First-principles data

[r2SCAN+rVV10] Tl₂HfSb₂O₆ (C2/m, monoclinic): number of electrons in occupied 5s states per Sb atom = 1.3, centre of gravity of the occupied Sb 5s states with respect to the top of the valence band = -7.12 eV, number of electrons in occupied 5p states per Sb atom = 1.6, centre of gravity of the occupied Sb 5p states with respect to the top of the valence band = -4.36 eV, number of electrons in occupied 2p states per O atom = 5.0, centre of gravity of the occupied O 2p states with respect to the top of the valence band = -3.43 eV
[r2SCAN+rVV10] K₂Tl₃InBr₆ (potassium thallium indium bromide) (C2/m, monoclinic): number of electrons in occupied 3p states per K atom = 6.0, centre of gravity of the occupied K 3p states with respect to the top of the valence band = -13.17 eV, number of electrons in occupied 6s states per Tl atom = 2.0, centre of gravity of the occupied Tl 6s states with respect to the top of the valence band = -4.27 eV, number of electrons in occupied 6p states per Tl atom = 0.8, number of electrons in occupied 5s states per In atom = 1.9
[r2SCAN] intermetallic Nb₂CrMn₃ (R3̄m, rhombohedral): number of electrons in occupied 4d states per Nb atom = 4.3, Nb 4d-band center vs. EF (occupied states) = -2.21 eV, number of electrons in occupied 3d states per Cr atom = 5.1, Cr 3d-band center vs. EF (occupied states) = -2.43 eV, number of electrons in occupied 3d states per Mn atom = 5.8, Mn 3d-band center vs. EF (occupied states) = -2.38 eV
[r2SCAN] K3YAs2O6 (P-3m1): number of electrons in occupied 3p states per K atom = 6.0, centre of gravity of the occupied K 3p states with respect to the top of the valence band = -12.53 eV, number of electrons in occupied 4d states per Y atom = 1.3, centre of gravity of the occupied Y 4d states with respect to the top of the valence band = -3.15 eV, number of electrons in occupied 4s states per As atom = 1.1, centre of gravity of the occupied As 4s states with respect to the top of the valence band = -7.19 eV